Calculated properties

cadmium carbodiimide (space group R-3m)
functional: HSE06 hybrid DFT
ion-clamped dielectric constant: 3.97
wavenumber of the lowest optical phonon at the Γ point: 179 cm⁻¹
top of the phonon spectrum at Γ with the LO–TO correction applied: 2257 cm⁻¹

orthorhombic calcium titanium oxide (space group Pnma)
functional: r2SCAN meta-GGA
ion-clamped dielectric constant: 5.64
wavenumber of the lowest optical phonon at the Γ point: -34 cm⁻¹
top of the phonon spectrum at Γ with the LO–TO correction applied: 813 cm⁻¹
lab value: electronic permittivity 6 (square of refractive index)

BeZrN2 (space group P3m1)
functional: r2SCAN meta-GGA
ion-clamped dielectric constant: 7.36
lowest optical phonon frequency: 214 cm⁻¹
top of the phonon spectrum at Γ with the LO–TO correction applied: 1036 cm⁻¹
refractive index for light polarised along the slowest principal axis: 2.85
maximum principal-axis Born charge Z* for Zr: 6.09 e

CdCl2-type cadmium(II) bromide (space group R-3m)
functional: r2SCAN meta-GGA
ion-clamped dielectric constant: 3.77